Calculated properties

| Crystal | Case | Method | Nearest-neighbor Ir-N distance (charge state +3) [angstrom] | Δr(Ir) from the lattice site, q = +3 [angstrom] | Nearest-neighbor Ir-N distance (charge state +2) [angstrom] | Δr(Ir) from the lattice site, q = +2 [angstrom] |
|---|---|---|---|---|---|---|
| indium mononitride | Ir-for-In substitution (Ir_In) | r2SCAN meta-GGA | 1.91 | 0.03 | 1.95 | 0.04 |